Computed values

* monoclinic Pd5B2 (100) on top of orthorhombic magnesium dititanate (001): r2SCAN+rVV10 with HSE06 band edges (remark: this method failed a lab check: a barrier's change between two metals on one substrate) n-SBH 1.07 eV, p-SBH 3.38 eV
* titanium disilicide (010) (Cmcm) on top of tetragonal barium molybdate (001): r2SCAN+rVV10 with HSE06 band edges (remark: this method failed a lab check: a barrier's change between two metals on one substrate) n-SBH 0.90 eV, p-SBH 4.62 eV
* Bi-doped MoSi2(001)/Si(110) interface (Bi on Si site), 2D concentration of 1.59×10¹⁴ atoms per cm²: HSE06 hybrid DFT (remark: an idealized interface; the same calculation in r2SCAN failed its lab check) n-type Schottky barrier height 0.44 eV, hole Schottky barrier height 0.71 eV
* cubic nickel monoaluminide (111) on top of orthorhombic silver copper sulfide (100): r2SCAN+rVV10 with HSE06 band edges (remark: this method failed a lab check: a barrier's change between two metals on one substrate) n-SBH 0.61 eV, p-SBH 0.52 eV
* P4/mmm Ba2Nb5O9(001) on Fm-3m LiCl(100): r2SCAN+rVV10 with HSE06 band edges (remark: this method failed a lab check: a barrier's change between two metals on one substrate) n-SBH 3.25 eV, p-SBH 4.64 eV
* ScGa3 on β-Ga2O3(100): r2SCAN with HSE06 band edges (remark: this method failed its lab check) n-SBH 0.15 eV, p-SBH 4.03 eV
* Hf2Ni on top of gallium nitride (000-1): r2SCAN with HSE06 band edges (remark: this method failed its lab check) n-SBH 0.97 eV, p-SBH 2.18 eV
* iridium on top of 4H-SiC (000-1): r2SCAN with HSE06 band edges (remark: this method failed its lab check) n-SBH 1.01 eV, p-SBH 2.13 eV [experimental value: Ir on SiC (4H): Schottky barrier for electrons 1.46 eV (298 K, as-deposited contact, zero-bias apparent barrier, I-V)]
* tungsten monoboride on top of 3C-SiC (001): r2SCAN with HSE06 band edges (remark: this method failed its lab check) n-SBH 0.90 eV, p-SBH 1.32 eV
* cubic scandium antimonide (100) on top of cubic sodium chloride (100): r2SCAN+rVV10 with HSE06 band edges (remark: this method failed a lab check: a barrier's change between two metals on one substrate) n-SBH 2.50 eV, p-SBH 4.18 eV
* Pd(111) on Hf-ended SrHfO3(101) (orthorhombic perovskite structure): r2SCAN+rVV10 with HSE06 band edges n-SBH 3.31 eV
* zirconium dodecaboride on top of α-Ga2O3 (11-20): r2SCAN with HSE06 band edges (remark: this method failed its lab check) n-SBH -0.53 eV, p-SBH 5.16 eV
* B2 TbMg (111) on top of tin selenide (100) (Pnma): r2SCAN+rVV10 with HSE06 band edges (remark: this method failed a lab check: a barrier's change between two metals on one substrate; 4f levels left out) n-SBH 0.08 eV, p-SBH 0.90 eV
* trigonal Co2AlSi2 (11-20) on top of silica (001) (P41212): r2SCAN+rVV10 with HSE06 band edges (remark: this method failed a lab check: a barrier's change between two metals on one substrate) n-SBH 3.55 eV, p-SBH 4.01 eV
* fcc gold (100) on top of rutile cobalt(II) fluoride (110): r2SCAN+rVV10 with HSE06 band edges (remark: this method failed a lab check: a barrier's change between two metals on one substrate) n-SBH 2.70 eV, p-SBH 2.26 eV
* ScIr on top of α-Ga2O3 (0001): r2SCAN with HSE06 band edges (remark: this method failed its lab check) n-SBH -0.04 eV, p-SBH 4.67 eV
* erbium on top of β-Ga2O3 (010): r2SCAN with HSE06 band edges (remark: this method failed its lab check; 4f levels left out) n-SBH 0.03 eV, p-SBH 4.16 eV
* cubic LaPd3 (100) on top of orthorhombic strontium zirconate (010): r2SCAN+rVV10 with HSE06 band edges (remark: this method failed a lab check: a barrier's change between two metals on one substrate) n-SBH 0.89 eV, p-SBH 4.41 eV
* nickel (001)/magnesium titanate (10−14): r2SCAN+rVV10 with HSE06 band edges n-SBH 1.21 eV
* hexagonal tantalum disilicide (10-10) on top of triclinic Te3SeO8 (001): r2SCAN+rVV10 with HSE06 band edges (remark: this method failed a lab check: a barrier's change between two metals on one substrate) n-SBH 2.06 eV, p-SBH 1.85 eV
* Ti3SiC2(0001) contact to 4H-SiC(0001) with interstitial H at the interface, 2D concentration of 3.05×10¹⁴ atoms per cm²: HSE06 hybrid DFT (remark: a nearly equal site gives another shift; the cell has a built-in field; an idealized interface; the same calculation in r2SCAN failed its lab check on Si and Ge) n-type Schottky barrier height 0.88 eV, hole Schottky barrier height 2.25 eV
* amorphous Al2O3 on InAlAs2: r2SCAN with hybrid band edges (remark: a learned potential made the glass; this method failed its lab check) conduction band discontinuity (Al2O3 minus InAlAs2) 1.977 eV, valence band discontinuity (barrier for holes from InAlAs2 into Al2O3) 3.912 eV
* Pm-3m SrHg(110) on R-3c InF3(01-12): r2SCAN+rVV10 with HSE06 band edges (remark: this method failed a lab check: a barrier's change between two metals on one substrate) n-SBH 0.05 eV, p-SBH 6.39 eV
* 1L molybdenum disulfide/Td-WTe2 interface: r2SCAN+rVV10 with HSE06 band edges (remark: this method failed a lab check: a barrier's change between two contacts, against spectra) n-SBH 0.464 eV, p-SBH 1.614 eV
* RuGa on top of InGaAs2 (110): r2SCAN with HSE06 band edges (remark: this method failed its lab check) n-SBH -0.03 eV, p-SBH 0.55 eV
* niobium diboride on top of silicon (110): r2SCAN with HSE06 band edges (remark: this method failed its lab check) n-SBH 0.49 eV, p-SBH 0.62 eV
* pyrite-type palladium diarsenide (100) on top of orthorhombic barium zinc oxysulfide (010): r2SCAN+rVV10 with HSE06 band edges (remark: this method failed a lab check: a barrier's change between two metals on one substrate) n-SBH 1.23 eV, p-SBH 2.15 eV
* fcc platinum (110) on top of cubic scandium oxide (110): r2SCAN+rVV10 with HSE06 band edges (remark: this method failed a lab check: a barrier's change between two metals on one substrate) n-SBH 2.60 eV, p-SBH 3.09 eV
* Ru on CdS(10-10): r2SCAN with HSE06 band edges (remark: this method failed a lab check: a barrier's change between two contacts on one III–V crystal; this method failed a lab check: a barrier's change between two nitrides or other such compounds on Si or Ge) n-SBH -0.03 eV, p-SBH 2.20 eV [experimental value: Ru on CdS: Schottky barrier for electrons 0.75 eV (in hydrogen)]
* amorphous La0.5Sc0.5O0.91N0.39 on GaN: r2SCAN with hybrid band edges (remark: a learned potential made the glass; this method failed a lab check: barrier for electrons) conduction band discontinuity (La0.5Sc0.5O0.91N0.39 minus GaN) 0.998 eV
* tetragonal titanium aluminide (101) on top of wurtz-kesterite Ag2ZnSiS4 (010): r2SCAN+rVV10 with HSE06 band edges (remark: this method failed a lab check: a barrier's change between two metals on one substrate) n-SBH 1.29 eV, p-SBH 1.69 eV
* nickel (111)/sodium chloride (110): r2SCAN+rVV10 with HSE06 band edges n-SBH 2.53 eV